Ba$_{3}$In$_{9}$Bi$_{2}$ (Immm) | r²SCAN | electrons per atom (filled shells, Ba 5p) 6.0 | band centre from the Fermi level (filled shells, Ba 5p) -14.13 eV | electrons per atom (filled shells, In 5s) 1.3 | band centre from the Fermi level (filled shells, In 5s) -5.30 eV | electrons per atom (filled shells, In 5p) 2.2 | band centre from the Fermi level (filled shells, In 5p) -2.69 eV
C$_{2}$H$_{6}$N$_{8}$O$_{5}$ (P$\bar{1}$) | r2SCAN+rVV10 | electrons per atom (filled shells, N 2p) 2.8 | band centre from the valence band top (filled shells, N 2p) -5.40 eV
Fr$_{3}$TlF$_{6}$ (P2$_{1}$/c) | r²SCAN | electrons per atom (filled shells, Tl 6s) 0.6 | band centre from the valence band top (filled shells, Tl 6s) -4.26 eV | electrons per atom (filled shells, Tl 6p) 0.6 | band centre from the valence band top (filled shells, Tl 6p) -2.20 eV | electrons per atom (filled shells, F 2p) 5.7 | band centre from the valence band top (filled shells, F 2p) -1.12 eV
Pt12ZnSn3 (P4/mmm) | r²SCAN | electrons per atom (filled shells, Sn 5p) 2.5 | band centre from the Fermi level (filled shells, Sn 5p) -5.27 eV
SrNiCu (P-6m2) | r²SCAN | electrons per atom (filled shells, Ni 3d) 9.1 | band centre from the Fermi level (filled shells, Ni 3d) -1.21 eV | electrons per atom (filled shells, Cu 3d) 9.8 | band centre from the Fermi level (filled shells, Cu 3d) -3.04 eV
MnRh3S4 (P-43m) | r²SCAN | electrons per atom (filled shells, Mn 3d) 5.9 | band centre from the Fermi level (filled shells, Mn 3d) -2.69 eV | electrons per atom (filled shells, Rh 4d) 8.1 | band centre from the Fermi level (filled shells, Rh 4d) -3.15 eV | electrons per atom (filled shells, S 3p) 4.3 | band centre from the Fermi level (filled shells, S 3p) -5.35 eV
Ni$_{2}$SiP (Pbca) | r²SCAN | electrons per atom (filled shells, Ni 3d) 8.8 | band centre from the Fermi level (filled shells, Ni 3d) -2.82 eV | electrons per atom (filled shells, Si 3p) 2.9 | band centre from the Fermi level (filled shells, Si 3p) -4.68 eV | electrons per atom (filled shells, P 3p) 3.6 | band centre from the Fermi level (filled shells, P 3p) -4.63 eV
RbUSbO6 (Imma) | r²SCAN | electrons per atom (filled shells, Sb 5s) 0.7 | band centre from the valence band top (filled shells, Sb 5s) -8.01 eV | electrons per atom (filled shells, Sb 5p) 1.0 | band centre from the valence band top (filled shells, Sb 5p) -4.63 eV | electrons per atom (filled shells, O 2p) 4.8 | band centre from the valence band top (filled shells, O 2p) -2.26 eV